[r2SCAN+rVV10] rhombohedral Zr3CsN4 in R-3m: E_f = -1.62 eV atom⁻¹